According to scalar-relativistic r²SCAN, an isolated system of one neutral aluminum atom and one neutral silicon atom (lowest electronic state found) has a highest occupied orbital eigenvalue εH at 0.125 Å of -1.81 eV, a highest occupied orbital eigenvalue εH at 0.15 Å of -3.92 eV, a highest occupied orbital eigenvalue εH at 0.2 Å of -4.61 eV, a highest occupied orbital eigenvalue εH at 0.25 Å of -5.25 eV, a highest occupied orbital eigenvalue εH at 0.3 Å of -5.79 eV and a highest occupied orbital eigenvalue εH at 0.35 Å of -5.16 eV. At the ωB97M-V//ωB97X-D3(BJ) level, gaseous Cu(OAc) (name: (acetato)copper) (remark: not checked against measurements) shows an electron affinity at the fixed neutral geometry of 0.74 eV, an adiabatic electron affinity (rearranged anion) of 1.02 eV and a VDE (rearranged anion) of 1.86 eV. At the DFT (LDA) level, Zr-substituted rutile TiO₂ (1 Zr_Ti per 8-f.u. cell) ((001) film at 0% biaxial strain, space group C2/m, the ideal rutile cell's axes a ≤ b) (remark: not checked against measurements) shows a lattice constant a of 4.589 Å, a cell length b of 4.589 Å, a c lattice parameter of 2.960 Å, a volume per formula unit of 31.17 Å^3 and a largest cell-angle deviation Δθ_max from 90° of 0.5 °. According to ωB97X-D3(BJ), gaseous SiCl2I⁺ (singlet, cation of: dichloroiodosilyl radical) has a central atom–ligand distance d(Si–Cl) of 1.954 Å, a Si–I distance of 2.294 Å, a Cl–Si–Cl angle of 117 ° and an angle Cl-Si-I of 121 °. According to HSE06 on r²SCAN geometries, a Zn atom (bonded to 3 O; to 4 O without the defect; 2.13 Å from the defect) at an O vacancy holding one H (charge -1; as H on metal; the missing O was bonded to 1 In and 3 Zn; nearest metals In at 1.4 Å, Zn at 1.8 Å, Zn at 2.1 Å, Zn at 2.7 Å and Zn at 3.3 Å) in amorphous In-Zn-O with In:Zn = 1:3 (remark: such values missed their lab check; a learned potential made the glass; it may ionize in a larger cell; metals trap two of the electrons, and in HSE06 such forms are almost never as stable as charge +1) has a ⁶⁷Zn quadrupolar coupling constant C_Q of 28.0 MHz. At the a collision-limit estimate on ωB97M(2)//PBE0-D3(BJ) level, the gas-phase reaction AlMe2(NSi2H6) → AlMe2 + NSi2H6 (NSi2H6: disilylamido) (remark: not checked against measurements) shows a log10 of an upper bound on the high-pressure rate constant in s⁻¹ at 200 °C of -34.7, a log10 of an upper bound on the high-pressure rate constant in s⁻¹ at 300 °C of -25.3 and a log10 of an upper bound on the high-pressure rate constant in s⁻¹ at 400 °C of -18.6. At the DFT (r2SCAN) level, an O atom (bonded to 2 In and 1 Ga; to 3 In and 1 Ga without the defect; 3.30 Å from the defect) at interstitial H (charge -1; as a hydroxyl; nearest metals Zn at 2.4 Å, Ga at 2.7 Å, In at 2.8 Å, In at 2.9 Å and Zn at 3.3 Å) in InGaZnO₄ in the amorphous phase (remark: such values missed their lab check; a learned potential made the glass; metals trap two of the electrons, and in HSE06 such forms are almost never as stable as charge +1; includes a lasting rearrangement of the glass) shows a ¹⁷O QCC (C_Q) of 4.14 MHz and an asymmetry parameter of the nuclear quadrupole interaction of 0.29. At the rev-vdW-DF2 level, the band of the N-H stretch of hydrogen-bonded NH2 bonded to Si (one mode per cell) at the reacting site after the step N-H* + Hf(NMe2)4 → N-Hf(NMe2)3* + HNMe2 on NH₂/NH-terminated β-Si₃N₄(0001) (6.0 NH₂ nm⁻², 6.0 NH nm⁻²) (1.5 nm² cell) (remark: not checked against measurements; the product may have lower forms) shows an IIR per cell (E ⊥ surface) of 78 km/mol. At the transition-state theory on rev-vdW-DF2//r²SCAN+rVV10 level, the reaction O-H* + O-TiCl3* → (O)2TiCl2* + HCl (later ligand exchange; following O-H* + TiCl4 → O-TiCl3* + HCl; the grafted Ti is bonded to one O and one OH of the surface) on anatase TiO₂(001) ALD starting surface with 4.7 terminal hydroxyls (OH) per nm² (1.28 nm² cell) (remark: r2SCAN+rVV10 missed its lab check on barriers) shows a log₁₀ of the first-order rate constant for barrier crossing at 100 °C, in s⁻¹ of 9.6, a log₁₀ of the first-order rate constant for barrier crossing at 200 °C, in s⁻¹ of 10.3, a log₁₀ of the first-order rate constant for barrier crossing at 300 °C, in s⁻¹ of 10.8 and a log₁₀ of the first-order rate constant for barrier crossing at 400 °C, in s⁻¹ of 11.1. According to hybrid DFT (HSE06), interstitial O near the interface of amorphous Al2O3 on amorphous InGaZnO4 (5.3 Å into the amorphous InGaZnO4 from interface 2, bonded to 1 Ga + 1 O + 1 Zn at charge +2, bonded to 1 Ga + 2 In at charge -2) (remark: one site in one model; this method missed its lab check) has a (+1/0) charge transition level above the VBM of amorphous InGaZnO₄ of 1.42 eV, a (+1/0) charge transition level below the CBM of amorphous InGaZnO₄ of 1.20 eV, a (+1/0) charge transition level above the VBM of amorphous Al₂O₃ of 1.34 eV and a (+1/0) charge transition level below the CBM of amorphous Al₂O₃ of 4.10 eV. According to RPBE//rev-vdW-DF2, *WOI → *WI + *O over W(110) has a transition-state energy relative to the adsorbed reactant of 1.06 eV. At the RPBE//PBE0-D3(BJ) level, the gas-phase reaction Cu(dmap)2 → Cu(CH3N(CH2)CH2CH(CH3)O) + Hdmap (Hdmap: 1-dimethylamino-2-propanol, dmap: 1-dimethylamino-2-propoxide) (remark: the same calculation in ωB97M-V missed its lab check on main-group barriers) shows a ΔH‡ at 298 K for one step of 166.7 kJ/mol. According to r²SCAN on r²SCAN+rVV10 geometries, the reaction B-O + NH3 → B-NH2 + H-O of one molecule with one B-O bond in borophosphosilicate glass with three B and two P to 14 Si (modelled as Si28B6P4O75) (mean over 3 typical bonds) (remark: barely checked against measurements; the glass is a bond-switching model; probably about 0.2 eV too low, to judge by coupled cluster on molecules) has a relative TS energy ΔETS (w.r.t. the gas-phase reactant and guest-free glass) of 1.20 eV. According to B2GP-PLYP-D3(BJ)//ωB97X-D3(BJ), the dissociative attachment process e + GeCl₃I → Cl⁻ + GeCl₂I in the gas phase (remark: not checked against measurements) has a thermodynamic threshold (T = 0 K) of 0.14 eV. According to CCSD(T)//ωB97X-D3(BJ), the gas-phase dissociative electron attachment e⁻ + AsH2(OMe) → AsH(OMe) + H⁻ (remark: not checked against measurements) has a thermodynamic threshold (T = 0 K) of 2.25 eV. At the r²SCAN+rVV10//rev-vdW-DF2 level, the reaction Ti(NH3)I4* → Ti(NH3)I3* + I* on N/Ti-terminated TiN(100) (remark: this method puts whole depositions too far uphill) shows a reaction energy for separately adsorbed reactants and products of 0.18 eV. At the HSE06//r²SCAN+rVV10 level, the reaction F(g) → F(surface) on InP(110) + 2.7 F/nm² (adsorbed on the bare surface) (1.47 nm² cell) (remark: r2SCAN+rVV10 missed its lab check on metals; a rebuilt layer, which a real surface needn't reach) shows a cumulative average reaction energy up to this coverage, starting from zero of -4.09 eV. At the LAK on r²SCAN geometries level, an In atom (bonded to 5 O and 1 H; to 5 O without the defect; 1.90 Å from the defect) at interstitial H (charge -1; as H on metal; nearest metals Zn at 1.7 Å, In at 1.9 Å, Zn at 2.3 Å, Zn at 2.9 Å and Ga at 3.1 Å) in amorphous phase of In-Ga-Zn-O with 1:1:2 cation stoichiometry (remark: such values missed their lab check, which had only other elements; a learned potential made the glass; usually not the lowest form at this charge; includes a lasting rearrangement of the glass) shows a ¹¹⁵In nuclear quadrupole coupling constant (C_Q) of -169 MHz. According to HSE06 ΔSCF on r²SCAN+rVV10 geometries, a C atom (bonded to 3 H and Al; one of 3 alike) of intact adsorbed AlMe3 on amorphous SiO2 with 4.1 Si-CH3 per nm² (coverage 0.69 per nm²) (remark: not checked against measurements; one small patch, and a learned potential made the glass; at best metastable, as a reacted form is lower) has a C 1s core-electron binding energy shift (ΔCEBE) relative to C attached to 3 H and Al in an isolated Al(CH3)3 molecule of -1.85 eV. At the DFT (r2SCAN) level, H interstitial in 4:1:1 (In:Ga:Zn) amorphous In-Ga-Zn oxide (174-atom sample no. 4) (remark: a learned potential made the glass; not checked against measurements) shows an all-O-site mean energy relative to the global minimum found, q = +1 of 0.99 eV and a σE over all O sites, q = +1 of 0.39 eV. According to optB88-vdW//rev-vdW-DF2, *CH₃CH₂NHCH₃ → *CH₃CHNHCH₃ + *H over Rh(111) (remark: not checked against measurements) has a reaction energy for separately adsorbed reactants and products of -0.13 eV. According to ωB97M-V//ωB97X-D3(BJ), the SH⁺ + SiCl₂ + 2e⁻ fragmentation channel of gas-phase SiCl₂(SH) under electron impact (remark: not checked against measurements) has a thermodynamic threshold (T = 0 K) of 12.26 eV. At the DFT (r2SCAN) level, the Σ5 (430)/(100)[001] asymmetric tilt grain boundary in CsCl-type IrAl shows a closest Al-Al approach of 2.60 Å, a closest Al-Ir approach of 2.43 Å and a closest Ir-Ir approach of 2.62 Å. According to r²SCAN-D4//ωB97X-D3(BJ), the electron-attachment-induced fragmentation of vapor-phase TaF₂Cl₂ into TaFCl₂⁻ and neutral F (remark: not checked against measurements) has a thermodynamic threshold (T = 0 K) of 4.91 eV.